Calculated properties

a bilayer of GaSe-type Ga2SeTe (Se-Ga-Ga-Te from the bottom) on ZrSe2 sliding from AbC AccA to AbC BaaB stacking (sites labeled bottom to top, uppercase for anions and lowercase for cations, strained to the same lattice parameter) was studied in DFT-LDA (remark: not checked against measurements; rough, as the gap is nearly or fully closed), where its change in the electrostatic potential jump, upper minus lower vacuum equals -25.8 mV, its switchable 2D polarization (half the absolute change in out-of-plane dipole moment per unit area) equals 0.114 pC/m, its sliding barrier out of AbC AccA stacking equals 26.41 meV per unit cell, its sliding barrier per area out of AbC AccA stacking equals 2.124 meV Å⁻², its sliding barrier out of AbC BaaB stacking equals 6.89 meV per unit cell and its max. interlayer shear stress leaving AbC AccA stacking equals 407 MPa. a bilayer of GaSe-type Ga2SSe (S-Ga-Ga-Se from the bottom) on SnS2 sliding from AbC AbbA to AbC BccB stacking (sites lettered from the bottom, anions in capitals, strained to a common lattice) was studied in HSE06-D3(BJ) on r2SCAN+rVV10 geometries (remark: not checked against measurements), where its change in the electrostatic potential jump, upper minus lower vacuum equals 3.4 mV and its switchable 2D polarization (half the absolute change in out-of-plane dipole moment per unit area) equals 0.015 pC/m.